Computed values

[HSE06 hybrid DFT] ordered Al0.75Ga0.25 [Pm-3m, No. 221]: bulk modulus = 73 GPa
[PET-OMAD-S (machine-learned potential)] CaAu4Pt2 [I4/mmm, No. 139]: bulk modulus = 152 GPa
[optB88-vdW] PbTa2O6 [P4/mmm]: bulk modulus = 214 GPa
[PET-OMat-S (machine-learned potential)] VTiTaB3 [Imm2, No. 44]: bulk modulus = 220 GPa
[MACE-MPA-0 (machine-learned potential)] Sc4FeZn [P4/mmm, No. 123]: bulk modulus = 56 GPa
[SevenNet-0 (machine-learned potential)] Ag4Zn2TiGeTe8 [C2, No. 5]: bulk modulus = 40 GPa
[EAM (force field)] CuPdTi2 [Pm, No. 6]: bulk modulus = 121 GPa
[MACE-MPA-0 (machine-learned potential)] Ru4Cu [I4/m, No. 87]: bulk modulus = 270 GPa